Compound; Space group; Case; Theory; Remark; Result
cadmium telluride (CdTe); F-43m; interstitial Ag at the Te core of the 30° Shockley partial, Burgers vector 1/6⟨112⟩, line direction ⟨110⟩, glide plane (111), lowest-energy core found, one defect per 18.5 Å of line; r2SCAN; -; "d_min(Ag–X) in bulk, X = any neighboring atom, charge state +1 2.89 Å; Löwdin atomic charge on Ag in the bulk (q = +1) 0.49 e"
orthorhombic (Pca2_1) Hf0.5Zr0.5O2(001) ferroelectric capacitor with W(110) electrodes at zero bias; -; thickness 8 cation planes, ordered alloy, bcc W electrodes strained onto the film, abrupt single-domain, P with respect to cubic fluorite, top interface with its first electrode layer replaced by Ti, P directed away from the top; PBEsol on r2SCAN+rVV10 geometries; not checked against measurements; n-type barrier-height shift at the top interface compared with the unmodified one -0.35 eV
HfO2 in the polar orthorhombic Pca2_1 structure with N substituted on 1.56% and H on 1.56% of the anion sites; -; tetragonal-phase-mediated homogeneous ferroelectric switching, Hf32O62NH supercell, zero external stress; r2SCAN+rVV10; not checked against measurements; "ΔE_sw (switching barrier) 81.3 meV per formula unit; ΔE(reversed − initial), same dopant site occupancy 3.4 meV per formula unit; P_sp (half the switching charge along c) 52.8 μC/cm2"
antipolar orthorhombic (Pbca) Hf0.5Zr0.5O2 with Lu on 6.25% of the cation sites and compensating vacancies on 1.56% of the O sites; -; clamped to the polar phase's (001) plane at 0% biaxial strain, in its own lowest orientation, one quasi-random Hf15Zr15Lu2O63 cell; PBEsol; not checked against measurements; "shortest pseudocubic lattice parameter 5.045 Å; intermediate pseudocubic lattice parameter 5.070 Å; longest pseudocubic lattice constant 5.248 Å"
monoclinic zirconium dioxide; -; lanthanum–chlorine complex (La_Zr–Cl_O), charge -1, spin 1/2, on the O site with 3 Zr at a mean 2.09 Å, about C1 symmetry, nucleus: O with 4 Zr at 2.13 to 2.30 Å, 3.76 Å from the atom with the most spin; r2SCAN on HSE06 geometries; in a test radical the isotropic part was over 25% off the all-electron value; "isotropic ¹⁷O HFCC -2.42 MHz; anisotropic ¹⁷O hyperfine coupling constant b (A∥ = a + 2b) -2.27 MHz"
an isolated pair of neutral Os and Ir atoms; -; lowest electronic state found, head-on collision, by centre-of-mass energy; scalar-relativistic Hartree-Fock; not checked against measurements; "closest-approach distance at 1000 eV 0.772 Å; closest-approach distance at 3000 eV 0.585 Å"
zinc-blende Si0.5Ge0.5; F-43m; phosphorus–phosphorus complex (P_Si–P_Ge), C_3v configuration, +1 charge state, in the ordered alloy; HSE06 at r2SCAN's lattice; -; "mean distance from P to 3 Si neighbours for the defect's P nearest to Si, 64-site cell, one k-point 2.311 Å; mean distance from P to 3 Ge neighbours for the defect's P nearest to Ge, 64-site cell, one k-point 2.384 Å"
low-cristobalite SiO2(101) with 4.9 single silanol groups per square nanometre; -; "reaction O-Fe(iPr-amd)* + H2O → O-Fe(OH)* + HiPr-amd (co-reactant's ligand exchange; following O-H* + Fe(iPr-amd)2 → O-Fe(iPr-amd)* + HiPr-amd; the grafted Fe is bonded to one O and one OH of the surface; iPr-amd = N,N'-diisopropylacetamidinato), 1.63 nm² supercell"; r2SCAN+rVV10; -; "d(H–N) at the TS (bond formed) 1.50 Å; d(Fe–O) at the TS (bond formed) 2.17 Å; R(O-H) in the transition-state geometry, bond broken 1.07 Å; TS bond length of the shorter of the two Fe–N bonds that are cleaved 2.00 Å; TS bond length of the longer of the two Fe–N bonds that are cleaved 2.51 Å; lower bound on the size of the imaginary frequency along the reaction coordinate at the TS 46 cm^-1"
clean (110) surface of molybdenum; -; F atom (bonded to Si, and to Mo of the surface) of intact adsorbed SiMe3F, adsorbed at an areal density of 0.89/nm²; PBEsol ΔSCF on r2SCAN+rVV10 geometries; "not checked against measurements; at best metastable, as a reacted form is lower"; core-level F 1s binding-energy shift (relative to F bonded to Si in gaseous SiMe3F, after adding the adsorbate-free surface's work function) -0.65 eV
NH2/NH3-terminated GaN(0001) (3:1, one ligand on every top Ga) after NH2-to-Cl exchange at 5.7 sites/nm²; -; 1.05 nm² supercell; r2SCAN+rVV10; the polar slab has an unscreened field; "vacuum-referenced VBM of the slab's upper half -5.97 eV; conduction band edge of the slab's upper half on the absolute (vacuum) scale -3.05 eV"
Sn; I41/amd; white-tin-type structure, in tension along [001], other stresses relaxed; r2SCAN; past the first instability in r2SCAN; interatomic distance for the most elongated Sn–Sn neighbor pair under 20% tensile strain 3.830 Å
aqueous oxidation of the Si-Si bond of SiH2(NH2)-SiH3 (a cluster model of silicon-rich nitride) by H2O2; -; multistep oxidation in 1 M etchant with 3 extra explicit solvent waters; LC-ωPBE-D3(BJ)/SMD//B3LYP-D4; "this method missed its lab check; no saddle was found, so a constrained structure stands in for it"; ΔG_TS1 relative to the sum of the isolated reactants (Si–O bond making, T = 25 °C) 59.1 kJ/mol
reactant adduct of the vapor-phase abstraction step Hf(CH3O)4 + Cl → Hf(CH3O)3(HCHO) + HCl; -; doublet spin state; ωB97X-D3(BJ); -; "entropy change from the isolated reactants at 298 K and 1 bar -103.7 J/(mol K); d(Hf–Cl) of the additional bond between the reactants 2.43 Å; Mayer bond order of the additional Hf–Cl bond between the two reactants 0.88; sum of Hirshfeld atomic charges Σq over the fragment from reactant 1 0.28 e; integrated spin density on the atoms of reactant 1 0.96"
amorphous InGaZnO4; -; reaction Zn-O + HBr → Zn-Br + H-O of one molecule with one Zn-O bond, at one 1.92 Å bond picked for a low transition state, with the attacked Zn bonded to 4 O, and the leaving O to 2 Ga and 1 Zn at angles of 122° and 123° to the bond; r2SCAN+rVV10; "this method missed its lab check on reaction energies; a learned potential made the glass; other bonds change too; the search is unsure in glasses with a metal; the molecule falls apart with no barrier; the attacked bond doesn't fully break; includes a lasting rearrangement of the glass"; "Gibbs free energy of reaction at 25 °C with each gas at 1 bar 0.19 eV; Gibbs free energy of reaction at 400 °C with each gas at 1 bar 0.81 eV; Gibbs free energy of reaction at 900 °C with each gas at 1 bar 1.61 eV"
hexagonal lanthana; P-3m1; oxygen–silicon complex (O_i–Si_La), charge 0, spin 1/2, about C1 symmetry, nucleus: Si with 4 O at 1.65 to 1.66 Å, part of the defect, 3.07 Å from the atom with the most spin; PBEsol on HSE06 geometries; "this charge is never the stable one; the isotropic part lacks core polarization"; "isotropic part of the ²⁹Si hyperfine tensor 14.8 MHz; anisotropic HF interaction constant b for ²⁹Si (defined by A∥ = a + 2b) -0.53 MHz"
clean (0001) surface of ruthenium; -; gain peak (mostly the antisymmetric deformation of CH3 bonded to Ru and Si) in the infrared difference spectrum (after less before, reacting groups only, field normal to the surface, 20 cm-1 line width) of the step SiHMe3 → SiMe3* + H*, 1.0 nm² surface cell; r2SCAN+rVV10; "such values missed their lab check in r2SCAN+rVV10; the product may have lower forms"; ω_harm 1336 cm^-1